First-principles data

Task: estimate the r2SCAN meta-GGA result for La<sub>3</sub>Zn<sub>3</sub>Sn<sub>2</sub> in Cmcm, #63.
Answer: cell volume per atom 27 Å³ per atom